First-principles data

| Crystal | Case | Functional | Remark | Atomic spin population (Voronoi partitioning) [electrons] |
|---|---|---|---|---|
| diamond cubic Si | substitutional silver (Ag_Si), charge -1, spin 1, about C3v symmetry, nucleus: Si with 4 Si at 2.35 to 2.36 Å, 6.02 Å from the atom with the most spin, mean of 3 alike | DD-PBE0 on HSE06 geometries | the ground state is unsure | 0.020 |